Computed values

- SrTi(PO4)2 (C2/c): r2SCAN+rVV10 mass density 3.53 g cm⁻³, energy relative to competing phases -11 meV per atom, E_coh 6.04 eV atom⁻¹; vs experiment: density 3.492 g/cm³ (single crystal, 298 K, X-ray density, single-crystal X-ray diffraction)